Simulation summary

r2SCAN+rVV10 gives the band of the Hf-N stretch of N bonded to two C and Hf (mixed with the torsion of CH3 bonded to C; one mode per cell) at the reacting site after the step O-H* + Hf(NEt2)4 → O-Hf(NEt2)3* + HNEt2 on (101)-oriented alpha-cristobalite SiO2 with 4.9 Q3 Si-OH surface sites per nm² (1.6 nm² surface cell) (remark: the product may have lower forms) an average interatomic distance in the bonds that stretch of 2.122 angstrom and a Cartesian force constant of the bonded pair projected onto the bond axis of 11.3 eV/Å².